DFT results

Task: estimate the hybrid DFT (HSE06) result for a C_O center in AgSnO(PO4) [C2/c] (Wyckoff position 8f (0.18, 0.42, 0.9)).
Answer: trap level Et − Ev (+/2+) 0.52 eV, trap depth Ec − Et (+/2+) 2.68 eV, trap level Et − Ev (0/+) 0.54 eV, trap depth Ec − Et (0/+) 2.65 eV, trap level Et − Ev (−/0) 1.95 eV and trap depth Ec − Et (−/0) 1.24 eV

Q: What does DFT (r2SCAN) give for the (101) surface of ScRh4In3 [I4/mmm] (ending in Rh over In, Rh, In, Rh and Sc and, on the other side, ending in In over Rh and Sc)?
A: The γ_avg is 1.70 J/m^2 and the half the trace of the mean surface stress tensor (tensile positive) is 1.8 N/m.